DFT results

hydroxylated monoclinic HfO$_2$ ($\bar{1}$11) facet with 2.3 terminal OH and 2.3 μ-OH groups per nm², surface Hf atom (bonded to 6 O, and to O of the adsorbate; 1.8 Å below the adsorbate-free surface's top heavy atom; one of 2 alike) beside reacted CO2 (turned into CHO3 (with OH from the slab, on Hf)), coverage 0.76 × 10¹⁴ cm⁻²; r2SCAN on r2SCAN+rVV10 geometries (remark: other products may be lower); Bader charge on Hf in the ground state: 2.68 e; Bader charge of Hf with the core hole (hole charge included): 2.82 e